Simulation summary

BeZnSn₂As₄ (I-4), put: acceptor, on: cation, density: saturated, kelvin: 300, level: hse06-edges | py-sc-fermi, on r²SCAN's energies with HSE06's band edges | base-10 logarithm of the hole carrier concentration per cubic centimeter at 300 K 19.0 | electron chemical potential at 300 K measured from the top of the valence band 0.01 eV
BeCdGe2As4 (Pc), put: acceptor, on: cation, density: saturated, kelvin: 300, level: hse06-edges | py-sc-fermi, on r²SCAN's energies with HSE06's band edges | base-10 logarithm of the hole carrier concentration per cubic centimeter at 300 K 18.6 | electron chemical potential at 300 K measured from the top of the valence band 0.02 eV
BeZnGe2As4 (Pc), put: acceptor, on: cation, density: saturated, kelvin: 300, level: hse06-edges | py-sc-fermi, on r²SCAN's energies with HSE06's band edges | base-10 logarithm of the hole carrier concentration per cubic centimeter at 300 K 19.6 | electron chemical potential at 300 K measured from the top of the valence band -0.07 eV